When an O atom (bonded to 3 Ga at 1.90 to 1.95 Å) in a-InGaO (In:Ga = 1:5) (no defects, quench #3) is calculated with HSE06 on r2SCAN geometries (remark: such values missed their lab check; a learned potential made the glass), the ¹⁷O quadrupole coupling constant (C_Q) is 6.75 MHz. When an O atom (of a hydroxyl; neighbours Zn at 1.90 Å (which has 4 O), Zn at 2.03 Å (4 O), In at 2.35 Å (5 O); H at 1.002 Å; 1.0 Å from the defect) at interstitial H (charge +1; as a hydroxyl; nearest metals Zn at 2.5 Å, Zn at 2.5 Å, In at 2.7 Å, In at 3.0 Å and In at 3.0 Å) in a-InZnO (In:Zn = 1:1) is calculated with HSE06 on r2SCAN geometries (remark: such values missed their lab check; a learned potential made the glass), the ¹⁷O quadrupole coupling constant (C_Q) is -4.34 MHz and the quadrupolar asymmetry is 0.08. We ran r²SCAN on an O atom (bonded to 2 In, 1 Ga and 1 Zn; 3.64 Å from the defect) at interstitial H (charge -1; as a hydroxyl; nearest metals Zn at 2.4 Å, In at 2.5 Å, In at 2.5 Å, Ga at 2.7 Å and Ga at 2.7 Å) in amorphous In-Ga-Zn oxide (In:Ga:Zn = 2:3:1) (remark: such values missed their lab check; a learned potential made the glass; metals trap two of the electrons, and in HSE06 such forms are almost never as stable as charge +1) and found that its ¹⁷O quadrupole coupling constant (C_Q) is -2.61 MHz and its quadrupolar asymmetry is 0.87. When an O atom (bonded to 2 In and 1 Ga; 2.95 Å from the defect) at interstitial H (charge +1; as a hydroxyl; nearest metals Zn at 2.4 Å, Zn at 2.4 Å, In at 2.7 Å, In at 2.9 Å and Ga at 3.0 Å) in amorphous In-Ga-Zn oxide (In:Ga:Zn = 3:1:1) is calculated with r²SCAN (remark: such values missed their lab check; a learned potential made the glass), the ¹⁷O quadrupole coupling constant (C_Q) is 3.57 MHz and the quadrupolar asymmetry is 0.24. When an O atom (bonded to 1 In and 2 Ga; 2.92 Å from the defect) at an O vacancy (charge +2; the missing O was bonded to 2 In and 1 Ga; nearest metals Ga at 2.2 Å, In at 2.5 Å, Ga at 2.5 Å, In at 2.9 Å and In at 3.5 Å) in amorphous In-Ga oxide (In:Ga = 1:2) is calculated with HSE06 on r2SCAN geometries (remark: such values missed their lab check; a learned potential made the glass), the ¹⁷O quadrupole coupling constant (C_Q) is 6.20 MHz. We ran r²SCAN on an O atom (bonded to 3 Ga; 2.47 Å from the defect) at an O vacancy holding one H (charge -1; as H on metal; the missing O was bonded to 1 Ga and 2 Zn; nearest metals Zn at 1.3 Å, Zn at 2.0 Å, Ga at 2.7 Å, Ga at 3.2 Å and Ga at 3.4 Å) in amorphous Ga-Zn oxide (Ga:Zn = 1:2) (remark: such values missed their lab check; a learned potential made the glass; metals trap two of the electrons, and in HSE06 such forms are almost never as stable as charge +1) and found that its ¹⁷O quadrupole coupling constant (C_Q) is 6.49 MHz and its quadrupolar asymmetry is 0.27. When an O atom (neighbours Ga at 1.93 Å (which has 3 O), Zn at 1.96 Å (4 O), In at 2.13 Å (5 O), Zn at 2.25 Å (5 O); 3.06 Å from the defect) at an O vacancy (charge 0; the missing O was bonded to 2 Ga and 1 Zn; nearest metals Ga at 1.5 Å, Ga at 1.7 Å, Zn at 2.0 Å, Zn at 3.5 Å and Ga at 3.6 Å) in amorphous mixed oxide of indium, gallium and zinc in the atomic proportions 1:1:2 is calculated with r²SCAN (remark: such values missed their lab check; a learned potential made the glass), the ¹⁷O quadrupole coupling constant (C_Q) is 2.68 MHz and the quadrupolar asymmetry is 0.30. When an O atom (bonded to 1 Ga and 3 Zn; 3.33 Å from the defect) at interstitial H (charge -1; as a hydroxyl; nearest metals Ga at 2.5 Å, Zn at 2.7 Å, Ga at 2.8 Å, Zn at 2.9 Å and In at 2.9 Å) in amorphous mixed oxide of indium, gallium and zinc in the atomic proportions 1:3:6 is calculated with r²SCAN (remark: such values missed their lab check; a learned potential made the glass; metals trap two of the electrons, and in HSE06 such forms are almost never as stable as charge +1; includes a lasting rearrangement of the glass), the ¹⁷O quadrupole coupling constant (C_Q) is 2.26 MHz and the quadrupolar asymmetry is 0.58. When an O atom (bonded to 1 Ga and 3 Zn; to 4 Zn without the defect; 3.56 Å from the defect) at an O vacancy (charge +2; the missing O was bonded to 1 Ga and 2 Zn; nearest metals Zn at 1.9 Å, Ga at 2.4 Å, Zn at 2.4 Å, Ga at 2.7 Å and Zn at 2.8 Å) in a-GaZnO (Ga:Zn = 1:1) is calculated with LAK on r2SCAN geometries (remark: such values missed their lab check; a learned potential made the glass), the ¹⁷O quadrupole coupling constant (C_Q) is 3.26 MHz. We ran r²SCAN on an O atom (bonded to 2 Ga; 2.71 Å from the defect) at an O vacancy (charge 0; the missing O was bonded to 3 Ga; nearest metals Ga at 1.4 Å, Ga at 1.6 Å, Ga at 2.0 Å, Ga at 2.8 Å and Zn at 3.1 Å) in amorphous Ga-Zn oxide (Ga:Zn = 5:1) (remark: such values missed their lab check; a learned potential made the glass; the sign means little, as η is near 1) and found that its ¹⁷O quadrupole coupling constant (C_Q) is -4.31 MHz and its quadrupolar asymmetry is 0.96. When an O atom (bonded to 2 Ga and 1 Zn; 3.19 Å from the defect) at an O vacancy (charge 0; the missing O was bonded to 3 Ga; nearest metals Ga at 1.4 Å, Ga at 1.5 Å, Ga at 2.8 Å, Ga at 3.4 Å and Ga at 3.6 Å) in amorphous Ga-Zn oxide (Ga:Zn = 2:1) is calculated with LAK on r2SCAN geometries (remark: such values missed their lab check; a learned potential made the glass; includes a lasting rearrangement of the glass; the sign means little, as η is near 1), the ¹⁷O quadrupole coupling constant (C_Q) is -4.90 MHz. We ran LAK on r2SCAN geometries on an O atom (bonded to 2 In and 2 Zn; 3.71 Å from the defect) at an O vacancy with one H 3.3 Å away (charge -1; as H on metal; the missing O was bonded to 3 In and 1 Zn; the metals nearest to the vacant site are In at 1.8 Å, In at 1.9 Å, In at 2.0 Å, In at 3.4 Å and In at 3.5 Å) in a-InZnO (In:Zn = 2:1) (remark: such values missed their lab check; a learned potential made the glass; metals trap two of the electrons, and in HSE06 such forms are almost never as stable as charge +1) and found that its ¹⁷O quadrupole coupling constant (C_Q) is 3.19 MHz. When an O atom (bonded to 4 In at 2.11 to 2.32 Å) in amorphous-phase In$_{2}$O$_{3}$ (no defects, quench #5) is calculated with r²SCAN (remark: such values missed their lab check; a learned potential made the glass), the ¹⁷O quadrupole coupling constant (C_Q) is 3.08 MHz and the quadrupolar asymmetry is 0.48. When an O atom (bonded to 1 In and 3 Zn; 2.94 Å from the defect) at an O vacancy holding two H (charge +2; as one H on metal and a hydroxyl; the missing O was bonded to 4 Zn; nearest metals Zn at 1.9 Å, Zn at 1.9 Å, Zn at 2.1 Å, Zn at 3.2 Å and Zn at 3.4 Å) in amorphous In-Zn oxide (In:Zn = 1:3) is calculated with HSE06 on r2SCAN geometries (remark: such values missed their lab check; a learned potential made the glass), the ¹⁷O quadrupole coupling constant (C_Q) is 3.19 MHz. We ran r²SCAN on an O atom (bonded to 4 Zn at 1.95 to 2.01 Å) in a-GaZnO (Ga:Zn = 1:5) (no defects, quench #6) (remark: such values missed their lab check; a learned potential made the glass) and found that its ¹⁷O quadrupole coupling constant (C_Q) is 2.14 MHz and its quadrupolar asymmetry is 0.81. We ran HSE06 on r2SCAN geometries on an O atom (bonded to 4 In; 3.71 Å from the defect) at interstitial H (charge +1; as a hydroxyl; nearest metals In at 2.7 Å, In at 2.7 Å, In at 2.9 Å, Zn at 3.1 Å and In at 3.1 Å) in amorphous In-Ga-Zn oxide (In:Ga:Zn = 10:1:1) (remark: such values missed their lab check; a learned potential made the glass) and found that its ¹⁷O quadrupole coupling constant (C_Q) is -2.37 MHz.